First-principles data

## Si2H6* → 2 SiH3* on O-precovered Mo(110) (10.7 O/nm²), 1.12 nm² cell
harmonic transition-state theory on r2SCAN+rVV10//rev-vdW-DF2 results
remark: the same calculation in rev-vdW-DF2 missed its lab check on clean surfaces' barriers; the layer has a lower arrangement that the search missed; the layer rearranges into a higher form than its reference, and a lower one may exist
log10 of the unblocked reaction probability per gas-surface encounter at 300 °C (no blocking by the layer): -0.1